Computed values

Q: What does r²SCAN give for Fe3Co3Si2 [R3m, #160]?
A: The D_calc is 7.66 g/cm^3, the decomposition energy (negative if stable) is -2 meV/atom, the crystal binding energy relative to isolated atoms is 5.07 eV per atom and the DOS(E_F) is 0.18 per eV per atom.

Q: What does r²SCAN give for Mg10Zn3Ga3 [P-62m, #189]?
A: The D_calc is 3.44 g/cm^3, the decomposition energy (negative if stable) is 42 meV/atom, the crystal binding energy relative to isolated atoms is 1.97 eV per atom and the DOS(E_F) is 0.34 per eV per atom.

Task: estimate the r²SCAN result for In2Ti2O7 [Pnma].
Answer: D_calc 5.90 g/cm^3, decomposition energy (negative if stable) 71 meV/atom and crystal binding energy relative to isolated atoms 5.66 eV per atom

Task: estimate the r²SCAN result for YSc5Pd6 [P4/mmm].
Answer: D_calc 7.15 g/cm^3, decomposition energy (negative if stable) 10 meV/atom, crystal binding energy relative to isolated atoms 4.97 eV per atom and DOS(E_F) 0.58 per eV per atom

Q: What does r²SCAN give for CuZn3 [P63/mmc]?
A: The D_calc is 8.22 g/cm^3, the decomposition energy (negative if stable) is 0 meV/atom, the crystal binding energy relative to isolated atoms is 2.17 eV per atom and the DOS(E_F) is 0.20 per eV per atom.

Q: What does r²SCAN give for Gd2PdSb4 [P-4m2, #115]?
A: The D_calc is 8.15 g/cm^3, the decomposition energy (negative if stable) is 56 meV/atom, the crystal binding energy relative to isolated atoms is 4.05 eV per atom and the DOS(E_F) is 0.47 per eV per atom.

Task: estimate the r²SCAN result for V2GeN [P6_3/mmc, #194].
Answer: D_calc 6.58 g/cm^3, decomposition energy (negative if stable) 50 meV/atom, crystal binding energy relative to isolated atoms 5.31 eV per atom and DOS(E_F) 0.42 per eV per atom

Task: estimate the r2SCAN+rVV10 result for La3SbS6 [P2_1, #4].
Answer: D_calc 4.52 g/cm^3, decomposition energy (negative if stable) 44 meV/atom and crystal binding energy relative to isolated atoms 5.33 eV per atom

Task: estimate the r2SCAN+rVV10 result for In4Se3 [Pnnm].
Answer: D_calc 5.96 g/cm^3, decomposition energy (negative if stable) 9 meV/atom and crystal binding energy relative to isolated atoms 3.22 eV per atom

Q: What does r2SCAN+rVV10 give for PbCN2 (lead cyanamide) [Pnma, #62]?
A: The D_calc is 6.61 g/cm^3, the decomposition energy (negative if stable) is 53 meV/atom and the crystal binding energy relative to isolated atoms is 5.07 eV per atom.
Measurements on it find a density of 6.8 g/cm³.

Task: estimate the r2SCAN+rVV10 result for HfTi2O6 [C2/m, #12].
Answer: D_calc 6.00 g/cm^3, decomposition energy (negative if stable) 67 meV/atom and crystal binding energy relative to isolated atoms 7.21 eV per atom

Q: What does r²SCAN give for ZnGa2SnO6 [R3, #146]?
A: The D_calc is 6.65 g/cm^3, the decomposition energy (negative if stable) is 88 meV/atom and the crystal binding energy relative to isolated atoms is 4.59 eV per atom.

Q: What does HSE06 give for Ca2YW2O8(AsO4) [I4_1/a, #88]?
A: The D_calc is 5.92 g/cm^3 and the decomposition energy (negative if stable) is 1 meV/atom.
As measured, it has a density of 5.95 g/cm³ (paraniite-(Y), single crystal, calculated from X-ray cell).

Q: What does r2SCAN+rVV10 give for Sc4Mg3 [I4/mmm, #139]?
A: The D_calc is 2.56 g/cm^3, the decomposition energy (negative if stable) is 9 meV/atom, the crystal binding energy relative to isolated atoms is 3.21 eV per atom and the DOS(E_F) is 0.93 per eV per atom.

Q: What does r²SCAN give for Ti2Ni3Si [P63/mmc]?
A: The D_calc is 6.71 g/cm^3, the decomposition energy (negative if stable) is 19 meV/atom, the crystal binding energy relative to isolated atoms is 5.30 eV per atom and the DOS(E_F) is 0.86 per eV per atom.

Task: estimate the r²SCAN result for AlV3O9 [C2/c, #15].
Answer: D_calc 2.85 g/cm^3, decomposition energy (negative if stable) 0 meV/atom and crystal binding energy relative to isolated atoms 5.95 eV per atom

Q: What does r²SCAN give for K2CuAsSe4 [Fddd, #70]?
A: The D_calc is 3.88 g/cm^3, the decomposition energy (negative if stable) is 41 meV/atom and the crystal binding energy relative to isolated atoms is 3.00 eV per atom.

Task: estimate the r²SCAN result for Mg6GaGe2 [Immm].
Answer: D_calc 3.05 g/cm^3, decomposition energy (negative if stable) 31 meV/atom, crystal binding energy relative to isolated atoms 2.57 eV per atom and DOS(E_F) 0.26 per eV per atom

Task: estimate the r²SCAN result for Cd24Zn7RuO32 [Cm].
Answer: D_calc 6.45 g/cm^3, decomposition energy (negative if stable) 92 meV/atom, crystal binding energy relative to isolated atoms 3.32 eV per atom and DOS(E_F) 0.03 per eV per atom

Task: estimate the r²SCAN result for BaZnGeSe4 [Ama2, #40].
Answer: D_calc 4.78 g/cm^3, decomposition energy (negative if stable) -8 meV/atom and crystal binding energy relative to isolated atoms 3.62 eV per atom
In the lab, it shows a density of 4.897 g/cm³ (orthorhombic, from X-ray cell).

Q: What does r²SCAN give for Hf2TcAl [P4/mmm, #123]?
A: The D_calc is 11.15 g/cm^3, the decomposition energy (negative if stable) is -7 meV/atom, the crystal binding energy relative to isolated atoms is 6.19 eV per atom and the DOS(E_F) is 0.24 per eV per atom.

Q: What does r²SCAN give for NbW4 [C2/m, #12]?
A: The D_calc is 16.97 g/cm^3, the decomposition energy (negative if stable) is 9 meV/atom, the crystal binding energy relative to isolated atoms is 7.71 eV per atom and the DOS(E_F) is 0.36 per eV per atom.

Task: estimate the r2SCAN+rVV10 result for Ca2AlF7 [Pnma, #62].
Answer: D_calc 3.16 g/cm^3, decomposition energy (negative if stable) 5 meV/atom and crystal binding energy relative to isolated atoms 5.57 eV per atom

Task: estimate the r²SCAN result for Ti2Mo [I4/mmm, #139].
Answer: D_calc 6.42 g/cm^3, decomposition energy (negative if stable) 47 meV/atom, crystal binding energy relative to isolated atoms 5.04 eV per atom and DOS(E_F) 1.22 per eV per atom

Task: estimate the r2SCAN+rVV10 result for Cu2PSe3 [Imm2, #44].
Answer: D_calc 5.40 g/cm^3, decomposition energy (negative if stable) 41 meV/atom, crystal binding energy relative to isolated atoms 3.46 eV per atom and DOS(E_F) 0.21 per eV per atom

Task: estimate the r²SCAN result for Cu2CdSiTeSe3 [Cm, #8].
Answer: D_calc 5.54 g/cm^3, decomposition energy (negative if stable) 20 meV/atom and crystal binding energy relative to isolated atoms 3.33 eV per atom

Task: estimate the r²SCAN result for Zr8Ti8Sb8O [Cm, #8] (NSP calculation).
Answer: D_calc 7.00 g/cm^3, crystal binding energy relative to isolated atoms 5.11 eV per atom and DOS(E_F) 0.551 per eV per atom

Q: What does r²SCAN give for SrPdZn [Imma, #74] (NSP calculation)?
A: The D_calc is 6.89 g/cm^3, the crystal binding energy relative to isolated atoms is 2.92 eV per atom and the DOS(E_F) is 0.516 per eV per atom.

Task: estimate the r2SCAN+rVV10 result for La5Pb2As [Pbam, #55].
Answer: D_calc 7.35 g/cm^3, decomposition energy (negative if stable) 6 meV/atom, crystal binding energy relative to isolated atoms 4.76 eV per atom and DOS(E_F) 0.76 per eV per atom

Task: estimate the r2SCAN+rVV10 result for CaPtSb [Pnma, #62].
Answer: D_calc 8.97 g/cm^3, decomposition energy (negative if stable) -80 meV/atom, crystal binding energy relative to isolated atoms 4.79 eV per atom and DOS(E_F) 0.42 per eV per atom

Q: What does r²SCAN give for Al72SbO72N23 [P3m1, #156]?
A: The D_calc is 3.80 g/cm^3, the decomposition energy (negative if stable) is 111 meV/atom and the crystal binding energy relative to isolated atoms is 6.13 eV per atom.

Task: estimate the r²SCAN result for BiInO4 [Cmmm].
Answer: D_calc 8.03 g/cm^3, decomposition energy (negative if stable) 27 meV/atom and crystal binding energy relative to isolated atoms 3.97 eV per atom